Calculated properties

crystal	theory	calculated band gap [eV]	expt.
famatinite Ga$_{0.75}$Al$_{0.25}$As	DD-r²SCANH with spin-orbit coupling	1.77	Ga0.75Al0.25As (alloy, F-43m): band gap 1.81 eV (film, 300 K, direct, reflectivity)